First-principles data

According to LDA, a (110) slab of Cu1 Hf1 Pd1 (approximately 7 Å thick, with Mn on the outermost Cu sites) has an electron work function of 4.54 eV.